Simulation summary

compound & space group & case & theory & remark & result & measured \\
\hline
InAl5NP3As2 & Pm & - & SOGGA11 & - & elastic Debye temperature 392.4 K & - \\
Sc3Ca2O6 & C2/m & - & v2-sregTM & - & density of states within about 0.4 eV of the Fermi level 0.258 states/eV per atom & - \\
MgK2Br2Cl2 & I4/mmm & - & HSE06 & - & volume 29 Å³ per atom & - \\
NaLi2Ba3SbBi2 & Imm2 & - & r²SCAN & doubtful: it includes the strain energy of another functional's geometry & energy relative to the Amm2 order -0.237 meV/atom & - \\
SnCrSrCdO6 & F-43m & - & GAM & - & net magnetic moment 0.2 μB per atom & - \\
ordered Hf0.5Ti0.5GeO4 & I-4 & -0.8% biaxial strain in the (001) plane & r²SCAN & - & volume 10 Å³ per atom & - \\
AsOF & P21 & - & rVV10 & - & mean electron effective mass 1.15 electron masses & - \\
Rb2MgIBr3 & Immm & at 6 GPa & evGW0@PBEsol & - & theoretical band gap 6.0 eV & - \\
Al2CuNiRu2 & P4mm & at 5 GPa & LAK & - & density of states within about 0.4 eV of the Fermi level 0.787 states/eV per atom & - \\
BaRb2SiSe4 & I-42m & - & SG4 & - & formation energy -1.1 eV per atom & - \\
Fe2GaSi & P4/mmm & - & PBEsol & - & volume 11 Å³ per atom & - \\
Li2NbVS4 & P-6m2 & - & TM & doubtful: the cell isn't fully relaxed & volume 15 Å³ per atom & - \\
CdK2SiTe4 & I-42m & - & HSE06 & - & theoretical band gap 1.9 eV & - \\
SnPtS2Te2 & P2/m & +2.4% biaxial strain in the (001) plane & rev-vdW-DF2 & - & longest distance from Pt to its first shell of neighbours 2.722 Å; strain normal to the (001) plane -1.565 % & - \\
WFe3Si2 & P4/mmm & at 3 GPa & r²SCAN & - & change in volume -0.998 % & - \\
TiIr & P4/mmm & -1.6% uniaxial strain along [001] & r²SCAN & - & theoretical band gap 0.0 eV & unstrained TiIr (phase not stated): band gap = 0 eV (a metal, no gap) \\